{"formula": "gallium nitride", "case": "Co at an interstitial site (Co_i), charge +2, spin 3/2, about C3v symmetry, nucleus: Ga with 4 N at 1.93 to 2.00 Å, 4.04 Å from the atom with the most spin, mean of 3 alike", "xc": "r2SCAN on HSE06 geometries", "remark": "the isotropic part lacks core polarization; in a test radical the isotropic part was over 25% off the all-electron value", "isotropic hf interaction constant a of ⁶⁹Ga [MHz]": 6.49, "axial hyperfine coupling constant b of ⁶⁹Ga (with A∥ = a + 2b) [MHz]": 1.07}